First-principles data

With DFT-PBE, we obtain for AgIn₃ (P4/mmm) (remark: doubtful) an average DOS within approximately ±0.2 eV of the Fermi level of 0.373 states/eV per atom.
With DFT-PBE, we obtain for K₂WCuF₆ (Fm3̄m) (remark: doubtful) a formation energy from the elements of -2.06 eV per atom.